P213 ZrOS(110) on P21/c Ca3WO6(10-1) / r2SCAN+rVV10 with HSE06 band edges / hole barrier from ZrOS into Ca3WO6 1.95 eV / electron barrier from Ca3WO6 into ZrOS 0.81 eV
Zr3Nb on an a-HfO2 substrate / r2SCAN (remark: a learned potential made the glass; this method failed a lab check: effective work function on HfO₂) / effective work function 3.558 eV
ZrAl3(001) on a Sr2Nb5O9(001) substrate / r2SCAN+rVV10 / work per unit area to separate the interface into two free surfaces 2.07 J m-2 / minimum atom–atom distance between film and substrate 2.15 angstrom / V_CPD 1.28 eV
Mo3Ga(110)/ZnSe(110) contact / r2SCAN+rVV10 with HSE06 band edges (remark: this method failed a lab check: a barrier's change between two metals on one substrate) / n-type SBH 0.85 eV / p-type SBH 1.49 eV